Simulation summary

- aluminum amidinate Al(iPr-amd)Cl₂ on the CoAl (110) surface terminated by aluminum and cobalt, iPr-amd: N,N'-diisopropylacetamidinate: rev-vdW-DF2 (remark: the program warned about an electronic state) nearest surface Co distance from adsorbate Al 2.31 Å, shortest Al-Al bond length at the adsorbate/surface interface 2.72 Å, nearest surface Al distance from adsorbate N 2.16 Å, nearest surface Co distance from adsorbate N 2.06 Å, nearest surface Co distance from adsorbate H 1.83 Å, nearest surface Co distance from adsorbate Cl 2.43 Å